DFT results

wurtzite-type AlN with boron substituted on 8.33% of the cation sites, (0001) layer, -1% biaxial strain, one quasi-random Al44B4N48 structure, lowest polarization-inversion path found with no constraint on the path, 48 formula units; HSE06 on r2SCAN+rVV10 geometries (remark: not checked against measurements); ferroelectric switching energy barrier: 85.7 meV per formula unit
Ce-substituted Pca2₁ ZrO2, 6.25% of cation sites, uniform cation-plane-crossing switching path through Pbcm (oxygen crosses), (111) film, ε_biax = +3%, one quasirandom Zr30Ce2O64 cell; r2SCAN+rVV10 (remark: not checked against measurements); ferroelectric switching energy barrier: 158.5 meV per formula unit; ΔE(reversed − initial), same dopant site occupancy: -8.8 meV per formula unit; Ps along c (ΔP/2): 77.4 μC/cm2; Ps along the film normal: 43.6 μC/cm2